Relaxed structures from a DFT study of a Ga vacancy near the interface of SiO2 on the polar faces of Al0.25Ga0.75N

They can include metastable forms and reference structures, such as a clean host or a free molecule. Learned potentials proposed many of the starting structures, and made any amorphous part.

A periodic cell (Al20Ga58H6N75O73Si33, charge +3), relaxed in r2SCAN:
265
Lattice="11.4786 0 0 -0.4415 11.4701 0 0.8757 -0.6175 24.9292" pbc="T T T"
N 2.353 8.79 0.432
N 8.525 7.161 0.494
N 4.682 11.035 0.541
N 9.42 4.148 0.689
N 6.268 4.899 0.737
N 3.324 5.715 0.707
N 0.171 6.454 0.705
N 5.455 7.926 0.657
N 1.051 3.421 0.832
N 10.759 9.547 0.841
N 10.374 1.116 0.941
N 7.239 1.901 0.859
N 4.168 2.727 0.923
N 7.832 10.313 0.856
N 1.917 0.421 0.955
Al 1.074 10.009 1.138
Ga 3.859 0.868 1.158
Ga 8.052 5.406 1.242
Ga 10.308 7.708 1.238
Ga 4.135 9.281 1.183
Ga 6.838 0.071 1.309
Ga 11.161 4.716 1.321
Ga 1.945 7.01 1.254
Ga 7.246 8.499 1.28
Al 0.575 1.701 1.387
Ga 9.021 2.392 1.387
Ga 2.81 3.989 1.399
Al 5.046 6.178 1.354
Ga 5.945 3.187 1.484
Al 9.518 10.837 1.455
N 1.155 9.954 3.143
N 3.801 0.868 3.24
N 8.067 5.469 3.247
N 1.995 7.002 3.234
N 7.196 8.482 3.248
N 4.151 9.228 3.184
N 6.823 0.085 3.283
Ga 2.007 0.324 3.305
N 0.648 1.653 3.311
N 8.996 2.409 3.347
N 2.828 3.995 3.343
N 11.187 4.699 3.282
N 5.03 6.223 3.265
N 10.326 7.77 3.273
N 5.936 3.215 3.406
N 9.514 10.778 3.363
Al 5.456 7.988 3.85
Ga 4.619 11 3.85
Ga 10.337 1.133 3.894
Ga 7.225 1.872 3.938
Ga 4.146 2.67 3.894
Ga 1.057 3.459 3.905
Ga 9.407 4.223 3.907
Al 6.344 4.993 3.901
Al 3.287 5.755 3.889
Ga 0.2 6.494 3.858
Ga 8.552 7.241 3.897
Al 2.443 8.741 3.893
Ga 10.899 9.539 3.872
Ga 7.694 10.257 3.889
N 2.529 8.637 5.735
N 10.294 1.125 5.846
N 6.34 4.99 5.805
N 3.244 5.719 5.797
N 0.192 6.483 5.843
N 5.47 8.029 5.77
N 4.64 10.992 5.838
N 7.175 1.835 5.888
N 4.097 2.641 5.851
N 0.992 3.474 5.852
N 9.444 4.23 5.867
N 8.582 7.289 5.861
N 7.67 10.299 5.863
N 11.041 9.621 6.107
Al 11.168 4.755 6.448
Al 1.958 7.006 6.367
Al 4.129 9.223 6.399
Al 6.811 0.073 6.474
Ga 4.029 0.9 6.539
Ga 8.92 2.447 6.452
Ga 5.92 3.225 6.477
Ga 2.785 3.971 6.46
Ga 8.086 5.492 6.518
Ga 5.008 6.261 6.486
Ga 10.34 7.718 6.544
Ga 7.192 8.497 6.511
Ga 9.375 10.857 6.519
Ga 0.358 1.872 6.577
N 0.6 10.232 6.732
N 0.783 10.105 8.075
N 11.16 4.661 8.329
N 1.881 6.945 8.279
N 4.14 9.246 8.33
N 6.721 0.108 8.367
N 3.63 0.87 8.381
N 0.606 1.588 8.402
N 8.945 2.383 8.364
N 5.828 3.219 8.425
N 2.778 3.92 8.386
N 9.373 10.772 8.411
N 8 5.431 8.465
N 5.03 6.245 8.486
N 10.216 7.725 8.457
N 7.099 8.479 8.471
Ga 2.383 8.693 8.822
Al 1.915 0.389 8.983
Ga 10.234 1.099 9.025
Ga 7.172 1.911 9.043
Al 4.084 2.7 8.954
Ga 9.386 4.167 9.033
Ga 3.251 5.692 9.037
Ga 0.093 6.446 8.975
Ga 7.591 10.271 9.044
Ga 1.014 3.428 9.079
Al 6.285 4.947 9.141
Ga 8.449 7.211 9.146
Ga 10.629 9.478 9.123
Ga 4.543 11.017 9.053
Al 5.387 7.998 9.155
N 2.288 8.727 10.739
N 4.043 2.728 10.772
N 1.948 0.368 10.906
N 10.259 1.112 10.892
N 9.402 4.099 10.931
N 11.597 6.487 10.884
N 7.654 10.29 10.941
N 7.22 1.92 10.982
N 0.959 3.297 10.995
N 3.156 5.739 11.009
N 4.494 11.028 11.012
N 6.274 4.927 11.093
N 8.484 7.238 11.072
N 5.285 8.08 11.132
N 10.785 9.58 11.071
Al 1.833 6.978 11.194
Ga 3.778 1.012 11.531
Ga 6.761 0.12 11.552
Al 0.515 1.517 11.555
Al 8.989 2.373 11.587
Ga 5.78 3.084 11.605
Ga 11.158 4.665 11.554
Al 3.882 9.335 11.628
Ga 1.133 10.058 11.596
Ga 9.385 10.831 11.619
Ga 2.713 3.906 11.674
Ga 8.117 5.396 11.689
Ga 7.161 8.538 11.713
Ga 4.935 6.212 11.819
Ga 10.282 7.724 11.775
O 5.008 1.949 13.015
O 2.577 9.708 13.046
O 11.703 0.852 13.146
H 2.785 3.8 13.185
O 6.933 -0.036 13.311
O 9.335 2.107 13.255
O 11.38 5.145 13.271
H 10.505 7.89 13.28
O 8.691 5.218 13.374
O 7.463 8.912 13.468
O 4.955 5.999 13.625
O 9.059 11.007 13.727
Si 10.305 1.043 13.974
Si 7.447 10.4 14.073
Si 10.072 5.214 14.21
O 3.261 7.698 14.536
Si 5.162 2.276 14.641
O 6.356 3.402 14.717
Si 2.953 9.27 14.656
O 4.323 10.091 14.819
Si 4.105 6.356 14.961
O 3.691 2.739 15.114
O 10.137 3.959 15.209
O 10.08 6.535 15.17
O 2.954 5.242 15.255
O 10.652 1.423 15.492
O 5.564 1.023 15.555
O 6.838 10.457 15.577
O 1.131 3.235 15.691
Si 2.66 3.755 15.842
O 1.867 9.526 15.811
Si 5.285 10.917 15.841
O 7.729 5.585 15.854
Si 11.052 2.932 16.027
Si 7.088 4.074 16.028
O 5.002 6.613 16.319
Si 8.919 6.659 16.279
O 8.617 8.259 16.49
O 10.915 9.625 16.63
O 8.093 3.005 16.707
O 5.87 4.284 17.079
Si 0.954 9.373 17.171
Si 9.463 9.374 17.33
O 4.735 10.562 17.308
O 2.961 3.759 17.405
O 10.577 3.036 17.577
Si 5.552 5.772 17.642
O 8.62 10.74 17.584
O 9.433 6.166 17.733
O 1.082 7.915 17.909
Si 9.011 2.952 18.058
O 1.411 10.515 18.252
O 6.887 6.276 18.461
O 4.362 5.63 18.715
O 8.809 1.573 18.849
Si 3.113 4.595 18.761
O 9.854 8.892 18.833
Si 5.31 -0.465 18.865
Si 8.434 0.014 18.905
Si 8.39 5.766 18.91
O 8.522 4.152 19.047
O 1.805 5.52 18.988
O 6.858 -0.134 19.055
O 4.474 0.903 19.137
Si 1.367 7.048 19.276
Si 1.641 -0.385 19.772
O 3.381 3.427 19.839
O 4.395 9.736 19.775
O 2.068 1.162 19.98
Si 3.549 1.845 20.095
O 2.58 7.791 20.051
Si 9.904 9.828 20.166
O 8.6 10.763 20.23
O 11.142 10.861 20.189
O 8.871 6.469 20.283
O 11.55 6.894 20.258
Si 3.229 9.112 20.707
O 2.088 10.252 20.845
Si 10.156 7.118 21.027
O 9.978 8.707 21.315
O 4.263 1.854 21.557
O 5.826 -0.241 22.048
O 3.647 8.719 22.248
O 10.124 6.446 22.549
Si 5.258 1.151 22.585
O 6.188 8.614 23.102
O 5.369 4.186 23.218
O 1.579 7.309 23.237
O 11.514 4.249 23.297
O 6.441 1.936 23.382
O 10.209 1.894 23.4
O 8.81 4.099 23.384
O 2.764 4.693 23.359
O 7.424 6.224 23.388
Ga 6.088 10.353 23.438
O 4.694 6.613 23.517
Si 2.749 8.342 23.543
O 8.264 -0.576 23.575
O 1.578 0.869 23.592
O 8.747 8.3 23.606
O 10.397 10.308 23.622
Ga 7.043 3.727 23.691
Ga 1.198 5.574 23.651
Si 8.985 6.711 23.664
O 4.187 0.575 23.789
Si 10.232 3.446 23.79
Si 4.222 5.076 23.825
Si 6.18 7.223 23.799
O 2.023 9.819 23.834
Ga 11.286 0.563 23.855
Si 8.916 9.829 23.998
Si 2.75 -0.077 24.077
H 1.955 2.82 24.734
H 8.078 1.267 24.761
H 5.171 2.199 24.84
H 11.53 9.019 24.751

A periodic cell (Al20Ga58H6N75O73Si33, charge +2, net moment 1 μB), relaxed in r2SCAN:
265
Lattice="11.4786 0 0 -0.4415 11.4701 0 0.8757 -0.6175 24.9292" pbc="T T T"
N 2.322 8.785 0.417
N 8.482 7.145 0.466
N 4.629 11.037 0.546
N 9.396 4.137 0.669
N 6.235 4.877 0.727
N 3.296 5.695 0.689
N 0.155 6.419 0.665
N 5.42 7.907 0.651
N 1.032 3.388 0.822
N 7.767 10.3 0.833
N 1.881 0.422 0.875
N 10.365 1.127 0.917
N 7.217 1.885 0.852
N 4.135 2.692 0.924
N 10.738 9.531 0.851
Al 1.071 10.041 1.118
Ga 3.775 0.842 1.216
Ga 8.019 5.383 1.23
Ga 1.92 6.997 1.231
Ga 10.272 7.654 1.158
Ga 4.105 9.273 1.182
Ga 6.782 0.065 1.32
Ga 11.145 4.684 1.307
Ga 7.206 8.485 1.273
Al 0.578 1.664 1.408
Ga 8.999 2.383 1.382
Ga 2.787 3.966 1.395
Al 5.014 6.158 1.351
Al 9.46 10.856 1.374
Ga 5.91 3.161 1.479
N 1.125 9.959 3.122
N 8.034 5.439 3.23
N 1.964 6.989 3.21
N 10.274 7.688 3.188
N 7.16 8.469 3.237
N 4.116 9.219 3.178
N 6.775 0.076 3.283
N 3.743 0.849 3.253
N 0.623 1.632 3.307
N 8.972 2.39 3.338
N 2.806 3.984 3.335
N 11.167 4.672 3.263
N 5.002 6.211 3.258
N 9.451 10.778 3.298
N 5.908 3.195 3.397
Ga 10.803 9.475 3.518
Ga 1.964 0.311 3.595
Ga 0.181 6.459 3.841
Ga 10.317 1.119 3.898
Ga 7.201 1.862 3.95
Ga 4.12 2.657 3.919
Ga 1.04 3.44 3.921
Ga 9.387 4.203 3.904
Al 6.311 4.971 3.902
Al 3.259 5.743 3.892
Ga 8.5 7.21 3.872
Al 5.417 7.979 3.856
Al 2.408 8.723 3.872
Ga 7.645 10.251 3.882
Ga 4.573 10.993 3.885
N 2.487 8.632 5.717
N 10.334 1.117 5.84
N 6.315 4.976 5.8
N 3.226 5.729 5.793
N 0.182 6.452 5.823
N 8.528 7.265 5.831
N 5.43 8.034 5.769
N 7.186 1.832 5.89
N 4.101 2.644 5.859
N 0.994 3.447 5.853
N 9.438 4.224 5.857
N 11.028 9.572 5.923
N 7.607 10.309 5.85
N 4.563 11.008 5.856
N 0.573 10.045 6.207
Al 1.946 7.002 6.407
Al 4.088 9.237 6.44
Al 6.727 0.091 6.486
Ga 3.779 0.871 6.515
Ga 0.56 1.705 6.526
Ga 8.95 2.438 6.46
Ga 5.898 3.197 6.49
Ga 2.784 3.967 6.464
Al 11.178 4.693 6.455
Ga 8.053 5.456 6.519
Ga 4.992 6.257 6.499
Ga 10.264 7.545 6.544
Ga 7.155 8.5 6.518
Ga 9.244 10.954 6.553
N 11.174 4.677 8.328
N 1.915 6.963 8.302
N 6.739 0.107 8.371
N 3.649 0.891 8.418
N 0.639 1.587 8.415
N 8.97 2.383 8.368
N 5.853 3.228 8.431
N 2.8 3.925 8.386
N 10.265 7.778 8.418
N 4.156 9.235 8.353
N 9.411 10.771 8.403
N 8.025 5.449 8.461
N 5.047 6.249 8.488
N 7.118 8.484 8.466
N 1.019 10.116 8.537
Ga 2.329 8.787 8.883
Ga 10.294 1.114 9.023
Ga 7.191 1.909 9.039
Al 4.103 2.691 8.958
Ga 9.408 4.173 9.033
Ga 3.257 5.705 9.041
Ga 0.137 6.468 8.971
Ga 7.62 10.277 9.046
Ga 4.538 11.024 9.048
Al 1.938 0.355 9.068
Ga 1.031 3.416 9.061
Al 6.303 4.957 9.143
Ga 8.487 7.243 9.136
Ga 10.785 9.552 9.119
Al 5.39 8.013 9.16
N 4.076 2.732 10.78
N 2.351 8.687 10.849
N 10.292 1.121 10.901
N 9.421 4.107 10.931
N 0.144 6.498 10.878
N 7.68 10.299 10.941
N 1.988 0.416 11.019
N 7.243 1.921 10.978
N 0.978 3.317 10.985
N 3.187 5.726 11.017
N 4.516 11.033 11.018
N 6.304 4.936 11.094
N 8.52 7.248 11.058
N 5.328 8.085 11.144
N 10.793 9.582 11.109
Al 1.867 6.967 11.228
Ga 6.774 0.12 11.542
Ga 11.183 4.681 11.54
Ga 3.798 1.017 11.561
Al 0.546 1.548 11.593
Al 9.006 2.377 11.579
Ga 5.806 3.09 11.594
Ga 1.169 10.059 11.561
Ga 9.415 10.835 11.611
Ga 2.739 3.9 11.664
Ga 8.145 5.41 11.679
Ga 7.195 8.543 11.707
Al 3.92 9.342 11.672
Ga 4.959 6.221 11.811
Ga 10.313 7.746 11.775
O 5.044 1.965 13.028
O 2.668 9.773 13.103
O 11.696 0.962 13.2
H 2.781 3.771 13.179
O 6.932 -0.061 13.305
O 9.291 2.132 13.264
O 11.393 5.143 13.269
H 10.519 7.837 13.287
O 8.7 5.251 13.377
O 7.518 8.916 13.466
O 4.968 6.018 13.626
O 9.076 11.039 13.731
Si 10.282 1.091 13.986
Si 7.484 10.408 14.061
Si 10.085 5.235 14.203
Si 5.185 2.274 14.649
O 3.247 7.694 14.566
O 6.371 3.408 14.748
Si 2.998 9.281 14.676
O 4.403 10.024 14.897
Si 4.112 6.361 14.956
O 3.712 2.726 15.136
O 10.146 3.99 15.219
O 2.971 5.234 15.245
O 10.096 6.549 15.18
O 10.605 1.454 15.52
O 5.588 1.013 15.557
O 6.91 10.483 15.579
O 1.139 3.231 15.695
Si 2.671 3.751 15.832
O 1.899 9.552 15.828
O 7.743 5.596 15.874
Si 5.355 10.914 15.858
Si 11.053 2.953 16.032
Si 7.104 4.083 16.049
O 5.013 6.613 16.317
Si 8.937 6.672 16.287
O 8.637 8.273 16.513
O 10.926 9.659 16.646
O 8.11 3.019 16.735
O 5.891 4.292 17.109
Si 0.971 9.395 17.168
Si 9.477 9.395 17.347
O 4.842 10.574 17.342
O 2.965 3.778 17.399
O 10.598 3.075 17.591
Si 5.562 5.787 17.643
O 8.621 10.75 17.625
O 9.447 6.179 17.745
O 1.078 7.931 17.904
Si 9.037 2.976 18.079
O 1.431 10.527 18.261
O 6.894 6.296 18.47
Si 3.12 4.617 18.749
O 4.367 5.655 18.714
O 9.88 8.911 18.849
Si 5.354 -0.446 18.893
Si 8.461 0.041 18.948
O 8.853 1.595 18.877
Si 8.396 5.786 18.916
O 1.813 5.54 18.985
O 6.887 -0.082 19.145
O 4.483 0.909 19.124
O 8.538 4.174 19.069
Si 1.368 7.067 19.269
Si 1.669 -0.362 19.775
O 3.394 3.449 19.825
O 4.424 9.743 19.782
O 2.083 1.19 19.967
O 2.575 7.823 20.04
Si 3.566 1.867 20.075
Si 9.938 9.844 20.183
O 11.176 10.875 20.209
O 8.87 6.506 20.285
O 11.556 6.895 20.258
O 8.64 10.785 20.265
Si 3.247 9.128 20.706
O 2.129 10.291 20.849
Si 10.165 7.131 21.03
O 10.018 8.721 21.331
O 4.297 1.886 21.523
O 5.807 -0.25 22.038
O 3.643 8.706 22.243
O 10.109 6.442 22.544
Si 5.246 1.148 22.568
O 6.154 8.615 23.123
O 5.356 4.175 23.198
O 1.568 7.283 23.215
O 11.487 4.23 23.266
O 2.751 4.662 23.326
O 6.431 1.92 23.377
O 10.17 1.884 23.378
O 8.783 4.1 23.372
O 7.387 6.22 23.365
O 8.221 -0.582 23.542
O 1.545 0.842 23.487
O 4.663 6.596 23.504
Si 2.725 8.332 23.526
Ga 6.035 10.356 23.454
Ga 1.188 5.541 23.62
Si 8.948 6.7 23.639
O 8.722 8.291 23.574
O 4.148 0.586 23.731
Ga 7.019 3.706 23.691
O 10.356 10.304 23.674
Ga 11.27 0.57 23.837
Si 10.204 3.436 23.772
Si 4.203 5.054 23.809
Si 6.144 7.212 23.796
O 1.989 9.803 23.789
Si 2.719 -0.08 24.02
Si 8.86 9.819 23.981
H 1.939 2.773 24.725
H 8.054 1.246 24.754
H 5.13 2.137 24.84
H 11.522 9.018 24.758

A periodic cell (Al20Ga58H6N75O73Si33, charge +1), relaxed in r2SCAN:
265
Lattice="11.4786 0 0 -0.4415 11.4701 0 0.8757 -0.6175 24.9292" pbc="T T T"
N 2.307 8.834 0.438
N 8.493 7.167 0.477
N 4.623 11.063 0.573
N 9.403 4.153 0.679
N 6.24 4.891 0.736
N 3.297 5.713 0.7
N 0.162 6.433 0.681
N 5.425 7.925 0.669
N 1.039 3.386 0.844
N 7.776 10.316 0.846
N 1.887 0.424 0.856
N 10.385 1.141 0.942
N 7.229 1.899 0.861
N 4.136 2.692 0.944
N 10.771 9.559 0.89
Ga 8.026 5.398 1.239
Ga 1.924 7.025 1.242
Ga 10.287 7.679 1.177
Ga 4.105 9.296 1.199
Ga 6.783 0.083 1.337
Ga 3.745 0.847 1.299
Ga 11.158 4.689 1.319
Ga 7.212 8.504 1.29
Al 1.096 10.085 1.254
Ga 9.012 2.394 1.397
Ga 2.792 3.976 1.408
Al 5.018 6.171 1.362
Al 9.472 10.87 1.396
Al 0.611 1.652 1.461
Ga 5.912 3.168 1.486
N 8.038 5.452 3.235
N 1.966 7.012 3.22
N 10.28 7.707 3.203
N 7.162 8.481 3.248
N 4.115 9.23 3.191
N 1.133 10.022 3.217
N 6.775 0.089 3.294
N 3.724 0.862 3.287
N 0.641 1.64 3.334
N 8.979 2.401 3.348
N 2.812 4.003 3.342
N 11.171 4.688 3.271
N 5.007 6.223 3.266
N 9.451 10.788 3.315
N 5.917 3.208 3.4
Ga 10.814 9.497 3.553
Ga 10.335 1.135 3.909
Ga 4.128 2.667 3.934
Ga 1.043 3.448 3.933
Ga 9.394 4.213 3.91
Al 6.315 4.98 3.909
Al 3.262 5.756 3.898
Ga 0.186 6.471 3.851
Ga 8.505 7.222 3.878
Al 5.416 7.992 3.863
Al 2.406 8.747 3.899
Ga 7.645 10.266 3.894
Ga 4.565 11.014 3.902
Ga 1.975 0.369 3.986
Ga 7.208 1.874 3.959
N 2.489 8.627 5.739
N 10.367 1.112 5.848
N 6.318 4.975 5.805
N 3.232 5.735 5.798
N 0.187 6.441 5.832
N 8.524 7.26 5.836
N 5.431 8.037 5.775
N 7.2 1.835 5.895
N 4.112 2.647 5.868
N 1.004 3.439 5.861
N 9.444 4.224 5.861
N 10.997 9.518 5.941
N 7.593 10.316 5.859
N 4.542 11.018 5.865
N 0.544 9.978 6.232
Ga 3.602 0.842 6.43
Ga 0.71 1.596 6.442
Al 1.949 6.995 6.415
Al 4.09 9.247 6.441
Al 6.697 0.104 6.482
Ga 8.981 2.427 6.456
Ga 5.89 3.184 6.486
Ga 2.792 3.963 6.452
Al 11.193 4.668 6.455
Ga 8.052 5.447 6.518
Ga 4.997 6.258 6.498
Ga 10.26 7.522 6.545
Ga 7.155 8.504 6.518
Ga 9.232 10.969 6.547
N 11.175 4.671 8.331
N 1.917 6.954 8.312
N 6.737 0.106 8.368
N 3.635 0.883 8.387
N 0.65 1.575 8.38
N 8.976 2.379 8.366
N 5.857 3.223 8.432
N 2.805 3.921 8.382
N 10.262 7.763 8.42
N 4.157 9.23 8.355
N 9.407 10.768 8.397
N 8.025 5.443 8.462
N 5.05 6.246 8.491
N 7.119 8.48 8.468
N 1.015 10.103 8.56
Al 4.102 2.669 8.929
Ga 2.333 8.78 8.876
Al 1.937 0.354 9.047
Ga 10.319 1.116 8.992
Ga 7.196 1.905 9.026
Ga 1.033 3.392 9.029
Ga 9.411 4.167 9.025
Ga 3.261 5.691 9.035
Ga 0.137 6.457 8.968
Ga 7.615 10.278 9.035
Ga 4.523 11.037 9.016
Al 6.303 4.948 9.136
Ga 8.484 7.236 9.133
Ga 10.771 9.541 9.103
Al 5.39 8.011 9.157
N 4.078 2.718 10.763
N 10.297 1.118 10.883
N 9.423 4.103 10.928
N 0.145 6.492 10.879
N 2.354 8.68 10.851
N 7.675 10.294 10.933
N 1.983 0.41 11.008
N 7.246 1.914 10.969
N 0.981 3.31 10.966
N 3.191 5.718 11.017
N 4.515 11.029 11
N 6.304 4.929 11.091
N 8.518 7.24 11.058
N 5.329 8.08 11.144
N 10.778 9.57 11.096
Al 1.87 6.958 11.214
Ga 6.768 0.115 11.526
Ga 3.793 1.003 11.53
Ga 11.189 4.671 11.525
Ga 1.153 10.052 11.496
Al 0.547 1.548 11.576
Al 9.009 2.369 11.561
Ga 5.806 3.08 11.576
Ga 2.742 3.885 11.646
Ga 9.411 10.835 11.581
Ga 8.146 5.401 11.674
Ga 7.196 8.539 11.701
Al 3.923 9.342 11.671
Ga 4.962 6.215 11.804
Ga 10.311 7.738 11.769
O 5.06 1.972 13.025
O 2.727 9.757 13.111
O 11.702 0.981 13.191
H 2.785 3.755 13.162
O 6.928 -0.074 13.293
O 9.289 2.134 13.252
O 11.39 5.128 13.262
H 10.519 7.83 13.28
O 8.696 5.249 13.378
O 7.529 8.913 13.462
O 4.982 6.022 13.624
O 9.082 11.043 13.716
Si 10.285 1.095 13.969
Si 7.495 10.409 14.045
Si 10.085 5.229 14.194
Si 5.2 2.266 14.643
O 3.255 7.68 14.601
Si 3.026 9.271 14.68
O 6.382 3.402 14.764
O 4.435 9.995 14.937
Si 4.129 6.35 14.957
O 3.726 2.71 15.139
O 10.152 3.989 15.221
O 2.989 5.219 15.239
O 10.101 6.543 15.175
O 10.606 1.453 15.508
O 5.599 1.003 15.553
O 6.943 10.493 15.571
O 1.149 3.223 15.686
Si 2.683 3.739 15.823
O 1.907 9.555 15.817
O 7.755 5.586 15.887
Si 5.387 10.909 15.866
Si 11.063 2.948 16.021
Si 7.119 4.072 16.061
O 5.037 6.59 16.32
Si 8.95 6.666 16.288
O 8.649 8.267 16.518
O 10.932 9.663 16.649
O 8.128 3.007 16.744
O 5.914 4.276 17.131
Si 0.983 9.401 17.159
O 2.973 3.776 17.392
Si 9.484 9.393 17.352
O 4.904 10.574 17.361
O 10.619 3.069 17.585
O 8.622 10.743 17.64
Si 5.582 5.774 17.651
O 9.466 6.177 17.746
O 1.087 7.941 17.906
Si 9.062 2.97 18.082
O 1.45 10.539 18.242
O 6.913 6.288 18.48
Si 3.128 4.615 18.742
O 4.38 5.65 18.715
Si 5.381 -0.446 18.912
O 8.886 1.592 18.885
Si 8.419 5.784 18.921
O 9.889 8.907 18.853
Si 8.48 0.041 18.968
O 1.823 5.544 18.969
O 4.492 0.902 19.116
O 8.566 4.171 19.071
O 6.907 -0.061 19.186
Si 1.384 7.071 19.267
Si 1.692 -0.363 19.762
O 3.398 3.448 19.815
O 4.454 9.737 19.794
O 2.102 1.189 19.966
O 2.601 7.819 20.027
Si 3.586 1.867 20.071
Si 9.963 9.843 20.185
O 11.198 10.875 20.188
O 8.895 6.507 20.286
O 11.576 6.893 20.262
O 8.665 10.783 20.278
Si 3.269 9.118 20.713
O 2.151 10.282 20.825
Si 10.187 7.131 21.041
O 10.052 8.723 21.332
O 4.339 1.902 21.502
O 5.808 -0.248 22.061
O 3.647 8.681 22.246
Si 5.257 1.161 22.576
O 10.115 6.453 22.553
O 6.163 8.638 23.149
O 5.357 4.181 23.214
O 1.554 7.312 23.242
O 11.49 4.253 23.275
O 2.759 4.696 23.324
O 6.451 1.93 23.372
O 10.187 1.899 23.392
O 8.787 4.106 23.378
O 7.401 6.246 23.379
O 1.554 0.881 23.489
O 4.683 6.608 23.521
Si 2.7 8.38 23.539
Ga 6.03 10.378 23.497
O 8.222 -0.566 23.559
Ga 1.194 5.562 23.642
O 8.741 8.318 23.572
O 4.143 0.635 23.721
Ga 7.024 3.712 23.706
Si 8.96 6.728 23.654
O 1.987 9.855 23.697
O 10.362 10.331 23.688
Si 10.211 3.451 23.786
Si 4.21 5.072 23.823
Si 6.154 7.232 23.817
Ga 11.292 0.592 23.872
Si 2.724 -0.055 24.018
Si 8.868 9.844 23.998
H 1.94 2.745 24.747
H 8.07 1.255 24.763
H 11.6 9.053 24.795
H 5.111 2.11 24.859
